The (10-10) surface of Hf2ZrCN2 in P-3m1 (8.4 Å film) was studied in r2SCAN, where its density of states N(E) averaged over approximately EF ± 0.2 eV equals 0.309 states/eV per atom.